First-principles data

HSE06 predicts that BeB2C2 in Pmmn has a calculated least direct gap of 1.65 eV. HSE06 predicts that beta-AuSe has a calculated least direct gap of 1.33 eV. HSE06 gives Tl$_2$InAlSe$_4$ in No. 121 a calculated least direct gap of 1.12 eV. r2SCAN+rVV10 gives LiCaBi in No. 189 a calculated least direct gap of 1.08 eV. HSE06 gives RbLiAgCl3 in Cc a calculated least direct gap of 4.49 eV, a density of 2.88 g/cm³ and an energy above competing phases of 14 meV/atom. HSE06 predicts that Ca4Bi2Se2S5 in R-3m has a calculated least direct gap of 1.98 eV. HSE06 gives Mg$_2$VO$_3$ in No. 164 a calculated least direct gap of 3.42 eV and a density of 4.31 g/cm³. PBE predicts that Nd2MgO2Se2 in P42/nmc (remark: 4f levels left out) has a calculated least direct gap of 2.59 eV. r2SCAN+D4 predicts that SO$_2$ in No. 41 has a calculated least direct gap of 3.60 eV. HSE06 gives ScBr2Cl in C2/m a calculated least direct gap of 4.14 eV. PBE predicts that LuTaO$_4$ in No. 13 has a calculated least direct gap of 4.42 eV. r2SCAN+U gives Sr3LaCrTc3O12 in P1 a calculated least direct gap of 1.32 eV. PBE predicts that GdCuO2 in R-3m has a calculated least direct gap of 2.27 eV. HSE06 gives CsHgBrCl$_2$ in No. 127 a calculated least direct gap of 2.21 eV. HSE06 predicts that KCaSb in No. 216 has a calculated least direct gap of 2.25 eV. HSE06+D3 predicts that Hf$_2$Sn$_2$Se$_5$S in No. 31 has a calculated least direct gap of 1.20 eV, a density of 6.84 g/cm³ and an energy above competing phases of 23 meV/atom. r2SCAN gives RuCrBa2O6 in P-3m1 a calculated least direct gap of 0.74 eV. HSE06 gives NaCu$_2$VSe$_4$ in No. 1 a calculated least direct gap of 1.59 eV. HSE06 gives LiYZr$_2$O$_6$ in No. 26 a calculated least direct gap of 6.14 eV. PBEsol predicts that Cu2P2O7 in C2/m has a calculated least direct gap of 0.82 eV. PBE predicts that BaHf(BO$_3$)$_2$ in No. 167 has a calculated least direct gap of 4.85 eV. r2SCAN predicts that AcPdSb in No. 216 has a calculated least direct gap of 0.92 eV. r2SCAN+D4 gives P$_2$Cl$_4$ in No. 2 a calculated least direct gap of 2.80 eV. HSE06 gives LiNbO3-type ZnSnO$_3$ a calculated least direct gap of 3.21 eV. Experiment gives it a band gap of 3.4 eV.